Sc2S2Te (space group Immm) / optB88-vdW / direction-averaged hole mass m_h (harmonic mean): 0.279 m₀
Sr2In3GaO8 (space group R-3m) / DD-r2SCANH / calculated direct band gap: 4.408 eV
Al5SiS4 (space group I4/m), 12 GPa / WC / calculated band gap E_g: 0.0 eV
Cd2LaInSi (space group I4mm) / PET-MAD-S 1.6 (machine-learned potential) / bulk modulus B_0: 69 GPa
NaCu2LaAs2 (space group P-3m1) / PET-OMAD-S (machine-learned potential) / minimum optical phonon frequency ω_min at the Γ point (imaginary modes negative): 83.25 cm^-1
C14H10 (space group P2_1), 1 GPa / rVV10 / minimum optical phonon frequency ω_min at the Γ point (imaginary modes negative): 42.22 cm^-1
C10H8N2O2Se (space group P-1) / optB88-vdW (remark: doubtful) / m_e*: 4.12 m₀
HgPbSe2 (space group P-4m2), using the CdHgSe2 cell parameters / r2SCAN50 / calculated band gap E_g: 2.9 eV
Bi6O8S (space group R-3) / DFT (PBEsol) (remark: doubtful) / longest Bi–neighbour distance in the first coordination sphere: 2.518 angstrom
SrMgAg2In2 (space group P-3m1), under biaxial strain of +1% in the (0001) plane, other dimensions fixed / r2SCAN meta-GGA / density of electronic states g(E) within roughly 0.2 eV on either side of the Fermi level: 0.399 states/eV per atom / average in-plane stress (tensile positive): 1.447 GPa
MnCo2Pd5 (space group Cmmm) / SevenNet-0 (machine-learned potential) (remark: without LO-TO splitting) / maximum zone-center phonon frequency (no LO-TO splitting): 213 cm^-1
YCrGa5 (space group P4/mmm), spin-polarized, FM / r2SCAN meta-GGA / calculated band gap E_g: 0.0 eV